Calculated properties

Compound, Symmetry, Case, Method, Result
SrSnTi₂O₆, #146, -, DFT-PBEsol, bulk modulus 83 GPa
Tl2TiFCl4, P4/mmm, -, PBEsol+DMFT, calculated band gap 0.99 eV
La₂Pt₃Ag₃, #38, (001) in-plane biaxial strain of +2.4%, PET-OMat-S (machine-learned potential), volume 21.9 Å³/atom
Ca2LaBiO6, R-3, -, MACE-MPA-0+D3(BJ) (machine-learned potential), elastic constant C44 48.70 GPa; Poisson's ratio (Hill average) 0.302; longitudinal speed of sound in a polycrystal 5.610 km/s; transverse speed of sound in a polycrystal 2.989 km/s; elastic Debye temperature 399.2 K